First-principles data

reaction Mo((CH3)3CN)2Cl2* → Mo(CH3C(CH2)(CH3)N)((CH3)3CN)Cl2* + H* on Mo(110) precovered with 6.8 N per nm², slab area 1.75 × 10⁻¹⁴ cm² per cell | optB88-vdW//rev-vdW-DF2 (remark: this method puts whole depositions too far uphill; the surface itself rearranges; the layer rearranges into a higher form than its reference, and a lower one may exist; it may split as it lands) | Δ_rE for separately adsorbed species -0.18 eV
Si32C16O48H32 supercell representing OSG (SiCOH) with one CH2 bridge per three oxygen bridges, reaction Si-C + H2O → Si-OH + H-C of one molecule with one Si-C bond, single site chosen for a low-energy product: bond length 1.87 Å, Si under attack with 2 O and 2 C neighbors, departing C with 2 H and 2 Si neighbors and angles to the bond of 107°, 111° and 116° | r2SCAN on r2SCAN+rVV10 geometries (remark: the same calculation in r2SCAN+rVV10 missed its lab check on reaction energies; the glass is a bond-switching model) | ΔE_r with respect to the isolated gas molecule and the empty glass host (exothermic if < 0) -1.07 eV
amorphous hydrogenated silicon carbonitride (a-SiCN:H) containing 21 at.% hydrogen (Si46N32C26H28 model), reaction Si-N + H2O → Si-OH + H-N of one molecule with one Si-N bond, single representative site, d(Si–N) = 1.81 Å, attacked Si coordination: 3 N + 1 C, leaving N coordination: 3 Si, ∠Si–N–Si = 113° and 121° to the breaking bond | rev-vdW-DF2 on r2SCAN+rVV10 geometries (remark: the same calculation in r2SCAN+rVV10 missed its lab check on reaction energies; the glass is a bond-switching model; other bonds change too; this glass's gap and easiest reactions may be those of defects) | ΔE_r with respect to the isolated gas molecule and the empty glass host (exothermic if < 0) 1.24 eV
Cu2O(100) with 5.6 bridging OH per 100 Å² (model for the native oxide on copper), reaction O-H* + Ru(cymene)(chd) → O-Ru(chd)(cymene·H)* (Ru(cymene)(chd) = (1,3-cyclohexadiene)(p-cymene)ruthenium), 1.43 nm² of surface per supercell | optB88-vdW//r2SCAN+rVV10 (remark: not checked against measurements) | reaction energy from the separated reactants to the adsorbed products -0.06 eV
Cu (111), bare, reaction [C2H5S]* + Ru(tmm)(CO)3 → [C2H5S]Ru(tmm)(CO)2* + CO (Ru(tmm)(CO)3 = tricarbonyl(trimethylenemethane)ruthenium) at a full inhibitor layer of ethanethiol (bound by EtSH → C2H5S* + ½ H2; 6.1 per nm²), less one molecule per cell,, 1.48 nm² of surface per supercell | rev-vdW-DF2//r2SCAN+rVV10 (remark: not checked against measurements) | reaction energy from the separated reactants to the adsorbed products 1.17 eV | reaction energy from the separated reactants to the separated products 1.24 eV
a-Hf2Si2O5N2, reaction Hf-N + HF → Hf-F + H-N of one molecule with one Hf-N bond, scission of one 2.21 Å bond chosen for its low-lying transition state, with 3 O and 4 N around the attacked hafnium and 2 Si and 2 Hf around the leaving nitrogen, whose other bonds lie 94°, 94° and 142° from it | r2SCAN on r2SCAN+rVV10 geometries (remark: the same calculation in r2SCAN+rVV10 missed its lab check on reaction energies; a learned potential made the glass; other bonds change too; the search is unsure in glasses with a metal; the molecule splits at another bond first; the attacked bond doesn't fully break) | ΔE_r with respect to the isolated gas molecule and the empty glass host (exothermic if < 0) -1.24 eV
dissociation of adsorbed CCHCHCHC to adsorbed CHCHCHC and C on the Al termination of γ-TiAl(110) | rev-vdW-DF2 (remark: not checked against measurements) | Δ_rE for separately adsorbed species 0.16 eV
mono-F-terminated Si(100)-(2×1) (one F bonded to each dimer atom), etch step (*Ge)SiF3 + HF(g) → *GeH + SiF4(g) (HF breaking the last Si-Ge back bond; once the site has reacted with 2 F2; Ge in place of two of the site's Si neighbours), periodic surface cell, 1.18 nm² in area | r2SCAN+rVV10 (remark: not checked against measurements; other bonds change too) | reaction energy from the separated reactants to the separated products -1.21 eV | energy of reaction from the isolated reactants to the adsorbed products, without desorption -1.67 eV | desorption energy of the volatile product 0.46 eV